Computed values

Au2 Ba8 P1(001) surface (space group #12) (14.8 Å thick film) was studied in DFT-HSE06, where its electron work function equals 2.47 eV.
Within DFT-HSE06, a neutral I vacancy (site 1 of 2) in a sheet of TaOI2 (32-atom cell) (remark: doubtful) is found to have an electron work function of 3.59 eV.
A (001) film of AuBi (about 12 Å thick, with Cu for the outermost Au) was studied in HSE12s+SOC, where its electron work function equals 4.30 eV.
Ba1 P1 Sc1(100) surface (space group #129) (10.5 Å thick film) was studied in r2SCAN+SOC, where its electron work function equals 2.92 eV.
Within DFT-r2SCAN, the (001) surface of Ag4SnSe5 (space group I4/m) (10.9 Å film) is found to have an electron work function of 4.96 eV.
Au1 Nb8(101) surface (space group #139) (9.5 Å thick film) was studied in r2SCAN+SOC, where its electron work function equals 3.61 eV.
The (111) surface of δ-TiH2 (space group Fm-3m) (7.6 Å film) was studied in DFT-PBEsol, where its electron work function equals 4.26 eV.
Within DFT-PBEsol, a (101̄0) thin film of Pt2 Ru1 Sc3 (~12 Å slab cut parallel to the {211} planes of the cubic parent structure) is found to have an electron work function of 3.62 eV.
The (10-10) surface of V2W (space group P63/mmc) (12.7 Å film) was studied in HSE12, where its electron work function equals 4.54 eV.
Within DFT-r2SCAN, Al5 Ni3 Pt2(110) surface (space group #123) (8.3 Å thick film) is found to have an electron work function of 4.87 eV.
Ca1 Ge1 Pt1(100) surface (space group #44) (4.3 Å thick film) was studied in SCAN+rVV10, where its electron work function equals 3.19 eV.
Within DFT-HSE06, Al1 Au5 Mg4(101) surface (space group #123) (12.7 Å thick film) is found to have an electron work function of 3.85 eV.
Within DFT-PBEsol, the (100) surface of Nb2Al3 (space group C2/m) (3.5 Å film) is found to have an electron work function of 3.91 eV.
Within DFT-r2SCAN, a (100) thin film of Au3 Sn4 (slab thickness of about 8 Å, indexed in the ordered cell, Sn atoms nearest the surface replaced with Bi) is found to have an electron work function of 4.18 eV.
Within MS-PBEl, Ca1 Mg3(101̄1) surface (space group #194) (15.7 Å thick film) is found to have an electron work function of 3.38 eV.
Within DFT-r2SCAN, As1 P1 V1 W1(010) surface (space group #31) (5.7 Å thick film) is found to have an electron work function of 4.96 eV.
A (110) thin film of Ru1 V4 W1 (approx. thickness 8 Å, Os instead of the outermost Ru) was studied in HSE12, where its electron work function equals 4.95 eV.
Within r2SCAN+rVV10, Ag1 Cr1 Sr1 Te3(010) surface (space group #11) (6.3 Å thick film) is found to have an electron work function of 4.24 eV.
The (10-10) surface of PdNi5 (space group P-62m) (11.3 Å film) was studied in DFT-HSE06 (remark: doubtful), where its electron work function equals 4.33 eV.
Within DFT-PBEsol, the (101) surface of MoIr3Al2 (space group P4/mmm) (13.8 Å film) is found to have an electron work function of 4.36 eV.
Within DFT-PBEsol, Ga2 V1 Zn1(100) surface (space group #119) (9.1 Å thick film) is found to have an electron work function of 4.43 eV.
Within LDA+U, Cu1 O1 P1 U1(100) surface (space group #129) (3.7 Å thick film) is found to have an electron work function of 4.18 eV.
The (010) surface of Ni5Si (space group Cmmm) (15.3 Å film) was studied in DFT-HSE06 (remark: doubtful), where its electron work function equals 4.66 eV.
A (100) thin film of Co3 Fe1 Sc4 (~9 Å thick ({110} of the parent cubic lattice), outermost Co replaced by Ni) was studied in DFT-HSE06, where its electron work function equals 3.84 eV.